Simulation summary

T-phase (P42/nmc) HfO$_2$ (101) film with 6 layers of metal ions and vacuum on both sides, indexed on a 3.6 × 3.6 × 5.2 Å cell, bare, doped with 1 Nb for Hf and 1 N for O per 45 Å² cell, dopants in the second cation layer; r2SCAN on r2SCAN+rVV10 geometries (remark: not checked against measurements; the doped film is only metastable); solution energy (taking up monoclinic NbON and giving off monoclinic HfO2) 0.393 eV per Nb; vacuum-level step change ΔΔE_vac (doped minus undoped, dopant side minus opposite side) 0.00 eV